First-principles data

When CsRbCd8As6 (No. 10) is calculated with PBEsol, the density is 6.028 g/cm³, the mean distance to the nearest neighbour is 2.784 Å, the lattice constant a is 7.754 Å, the lattice constant b is 4.480 Å, the lattice constant c is 12.70 Å and the β of the conventional cell is 101.8 °. We ran LDA on the (11-20) surface of ordered Ga0.4Al0.6As (No. 8) (8.0 Å film) and found that its ionization energy is 5.40 eV. When LaYI6 (No. 146) is calculated with PBE+D3(BJ) (remark: doubtful), the mean electron mass is 2.29 m_e. We ran rev-vdW-DF2 on the (001) surface of monoclinic Ga2O3 (11.2 Å film) and found that its ionization energy is 7.03 eV.